Calculated properties

Calculations on LaCu$_2$InO$_4$ (space group P-1) with PBE (remark: doubtful: it relaxed to a cell whose proportions differ from the given one's by over 8%) yield a calculated width of the largest electronic gap close to E$_F$ of 1.080 eV and a calculated energy gap between occupied and unoccupied states of 1.080 eV.
With r2SCAN, we obtain for a neutral nitrogen-site vacancy (next to 3 Al and 3 Sc) in Sc$_3$AlN$_4$ (space group R-3m) (32-atom cell) an avg. 1NN radial relaxation around the defect (+ outward, − inward) of 0.072 Å and a greatest distance moved by any host atom of 0.096 Å.
Calculations on the (110) surface of rock-salt ZnO (space group Fm-3m) (12.1 Å film) with HSE06 yield an ionization potential of 6.2 eV. Experimentally, ZnO (P63mc) has an ionisation energy of 7.82 eV (photothreshold).
With r2SCAN, we obtain for Hf$_3$CN$_2$ (space group P2/m) a lattice constant a of 5.579 Å, a unit-cell parameter b of 3.220 Å, a c-axis length of 7.885 Å and a cell angle beta (conventional cell) of 90.02 deg.
With PBE, we obtain for Au4N3BrCl2 (space group C2) a volume of 20 Å^3/atom.
Calculations on CsK$_2$Na (space group P4/mmm) with PBE yield a ΔH$_f$ of 0.0 eV/atom.
Calculations on InGaSb2 (space group P3m1) with PBEsol yield a frequency of the lowest Γ-point optical mode (negative values denote imaginary frequencies) of 30.54 1/cm.
With r2SCAN, we obtain for Pd3Bi2Se2 (space group C2/m) an electronic DOS in a window of about ±0.4 eV centered on the Fermi energy of 0.314 states/eV per atom.
With revPBE, we obtain for the (100) face of HfPtSi$_2$ (space group Pmn2$_1$) (8.2 Å film) a calculated band gap of 0.0 eV.
Calculations on the (11-20) face of wurtzite beryllium selenide (11.0 Å film) with LDA (remark: doubtful: it includes the strain energy of another functional's geometry) yield a γ$_{surf}$ of 0.7 J/m².
With PBEsol, we obtain for neutral antisite nickel on the tin sublattice in Ni$_2$AuSn (space group Fm-3m) (32-atom cell, from the pure elements) a defect formation enthalpy ΔH$_f$ of 1.5 eV.
Calculations on the (110) surface of zinc-blende InP (space group F-43m) (16.6 Å film) with HSE06@PBE yield a calculated minimum direct band gap of 1.655 eV. Measurements on bulk InP (F-43m) find a band gap of 1.34 eV (298 K).
With PBE, we obtain for zinc blende indium monoantimonide (space group F-43m) a bulk elastic modulus of 37 GPa. Measurements on it find a bulk modulus of 47 GPa (zincblende).
With PBE, we obtain for the (11-20) face of hexagonal lanthanum oxysulphide (space group P-3m1) (4.1 Å film) a mean NN distance of 2.351 Å, a film thickness measured between the outermost atomic centers of 2.105 Å and a shortest nearest-neighbor distance of 2.209 Å.
With r2SCAN, we obtain for the (10-10) surface of Cd3MgZn2O6 (space group P31m) (5.1 Å film) a mean NN distance of 1.953 Å, a film thickness measured between the outermost atomic centers of 3.587 Å and a shortest nearest-neighbor distance of 1.858 Å.
With PET-OMat-S+D3(BJ) (machine-learned potential), we obtain for Mo$_2$S$_2$SeTe (space group Cm) a frequency of the lowest Γ-point optical mode (negative values denote imaginary frequencies) of 109.6 1/cm.